Simulation summary

Formula	Space group	Functional	Magnetic moment [μB per atom]
orthorhombic MgAlGeN$_{3}$	Pna2$_{1}$, No. 33	DFT-r2SCAN	0.00